{"compound": "monoclinic C4HBr2NO2", "space_group": "P21/c", "method": "r²SCAN+rVV10", "electron mass (at 2° from the normal to the ab plane) [m_e]": 4.7, "electron mass (along b) [m_e]": 4.8, "electron mass (at 2° from a) [m_e]": 27}
{"compound": "orthorhombic TcBr4", "space_group": "Pbca", "method": "r²SCAN+rVV10", "electron mass (along a) [m_e]": 6.0, "electron mass (along c) [m_e]": 16, "electron mass (along b) [m_e]": 33}
{"compound": "monoclinic SmMo2O7F", "space_group": "P2/c", "method": "DFT-r2SCAN", "electron mass (along c) [m_e]": 1.8, "electron mass (along b) [m_e]": 4.1}
{"compound": "aubertite (CuAl(SO4)2Cl·14H2O)", "method": "r²SCAN+rVV10", "electron mass (at 7° from [110]) [m_e]": 6.9, "electron mass (at 8° from [1−10]) [m_e]": 9.7}
{"compound": "monoclinic Y2SnF8", "space_group": "C2/m", "method": "DFT-r2SCAN", "electron mass (along b) [m_e]": 1.3, "electron mass (at 32° from the normal to the ab plane) [m_e]": 1.3, "electron mass (at 14° from [10−1]) [m_e]": 1.9}
{"compound": "C10H9ClO2", "space_group": "P-1", "method": "r²SCAN+rVV10", "electron mass (at 23° from [1−11]) [m_e]": 2.1, "electron mass (at 23° from [10−1]) [m_e]": 6.3, "electron mass (at 23° from [110]) [m_e]": 19}
{"compound": "triclinic C11H17N5O", "space_group": "P-1", "method": "r²SCAN+rVV10", "electron mass (at 14° from [10−1]) [m_e]": 39}
{"compound": "monoclinic FeInVF6", "space_group": "C2", "method": "r²SCAN+U", "electron mass (at 17° from [101]) [m_e]": 34}
{"compound": "TlMn(CO3)2", "space_group": "P-1", "method": "r²SCAN+U", "electron mass (at 5° from a) [m_e]": 5.8}
{"compound": "rhombohedral CsBiCo2Cl8", "space_group": "R-3", "method": "r²SCAN+U+rVV10", "electron mass (in the ab plane) [m_e]": 9.0}
{"compound": "monoclinic InPS4", "space_group": "P21/c", "method": "r²SCAN+rVV10", "electron mass (along b) [m_e]": 0.59, "electron mass (at 2° from the normal to the ab plane) [m_e]": 0.67, "electron mass (at 2° from a) [m_e]": 1.2}
{"compound": "monoclinic C6H18CaN2O7", "space_group": "C2/c", "method": "r²SCAN+rVV10", "electron mass (along a) [m_e]": 2.2, "electron mass (along b) [m_e]": 14, "electron mass (normal to the ab plane) [m_e]": 24}